Simulation summary

formula  space group  theory  local spin moment on Ti [Bohr magnetons]  local spin moment on Co [Bohr magnetons]
B2 TiCo  Pm-3m  GGA-PBEsol  0.00  0.76